Computed values

| Compound | Space group | System | Theory | Density of states within about 0.2 eV of the Fermi level [states/eV per atom] | Spin polarisation near the Fermi level [%] | Largest spin moment on one atom [μB] | Mean in-plane stress, positive in tension [GPa] |
|---|---|---|---|---|---|---|---|
| LaRh2O6 | P-31m | +2.4% biaxial strain in the (10-10) plane, other dimensions held | r2SCAN | 0.278 | -91.12 | 0.815 | 6.851 |